Simulation summary

According to an optimally tuned hybrid (PBE-based), Ba2GaTaO6 in Fm-3m has a tuned SR EXX fraction of 23.4 % and a spread Ω of the Wannier function used in the optimal tuning of 1.46 Å².
According to an optimally tuned hybrid (PBE-based), Cs4Cd2Br3Cl5 in Pm, no. 6 has a tuned SR EXX fraction of 48.4 % and a spread Ω of the Wannier function used in the optimal tuning of 1.95 Å².
At the an optimally tuned hybrid (PBE-based) level, NaInSe2 in I4/mcm, no. 140 shows a tuned SR EXX fraction of 31.8 % and a spread Ω of the Wannier function used in the optimal tuning of 2.26 Å².
According to an optimally tuned hybrid (PBE-based), Zn3VSiN5 in P1, no. 1 has a tuned SR EXX fraction of 22.9 % and a spread Ω of the Wannier function used in the optimal tuning of 1.46 Å².
According to an optimally tuned hybrid (PBE-based), CsTaN2 in I-42d, no. 122 has a tuned SR EXX fraction of 15.7 % and a spread Ω of the Wannier function used in the optimal tuning of 2.22 Å².
According to an optimally tuned hybrid (PBE-based), SrPa2O6 in Immm, no. 71 has a tuned SR EXX fraction of 22.6 % and a spread Ω of the Wannier function used in the optimal tuning of 1.27 Å².
At the an optimally tuned hybrid (PBE-based) level, RaSiO2S in P212121, no. 19 shows a tuned SR EXX fraction of 41.3 % and a spread Ω of the Wannier function used in the optimal tuning of 2.20 Å².
According to an optimally tuned hybrid (PBE-based), cubic Cs2SnBr6 has a tuned SR EXX fraction of 38.3 % and a spread Ω of the Wannier function used in the optimal tuning of 9.05 Å².
At the an optimally tuned hybrid (PBE-based) level, Cd2SnS4 in Imma, no. 74 shows a tuned SR EXX fraction of 25.7 % and a spread Ω of the Wannier function used in the optimal tuning of 2.13 Å².
At the an optimally tuned hybrid (PBE-based) level, Cs2LiAuS2 in Cccm, no. 66 shows a tuned SR EXX fraction of 32.8 % and a spread Ω of the Wannier function used in the optimal tuning of 3.10 Å².
According to an optimally tuned hybrid (PBE-based), La2S3 in Pnma has a tuned SR EXX fraction of 29.8 % and a spread Ω of the Wannier function used in the optimal tuning of 2.63 Å².
According to an optimally tuned hybrid (PBE-based), BaBiO2Cl in Cmcm has a tuned SR EXX fraction of 20.5 % and a spread Ω of the Wannier function used in the optimal tuning of 1.44 Å².
According to an optimally tuned hybrid (PBE-based), Cs3TaS4 in Pnma, no. 62 has a tuned SR EXX fraction of 29.3 % and a spread Ω of the Wannier function used in the optimal tuning of 2.73 Å².
At the an optimally tuned hybrid (PBE-based) level, K2ZnO2 in Ibam, no. 72 shows a tuned SR EXX fraction of 25.9 % and a spread Ω of the Wannier function used in the optimal tuning of 1.31 Å².
According to an optimally tuned hybrid (PBE-based), KAuH2 in I4/mcm, no. 140 has a tuned SR EXX fraction of 37.0 % and a spread Ω of the Wannier function used in the optimal tuning of 2.53 Å².
At the an optimally tuned hybrid (PBE-based) level, ScSeBr in Pmmn shows a tuned SR EXX fraction of 32.7 % and a spread Ω of the Wannier function used in the optimal tuning of 2.42 Å².